DFT results

formula; symmetry; functional; average volume of yttrium atoms by Bader partitioning [Å3]; average volume of nickel atoms by Bader partitioning [Å3]; average volume of rhodium atoms by Bader partitioning [Å3]; average volume of boron atoms by Bader partitioning [Å3]; average volume of nitrogen atoms by Bader partitioning [Å3]
Y2NiRhB2N2; No. 115; r2SCAN; 13.1; 11.7; 16.1; 6.1; 14.7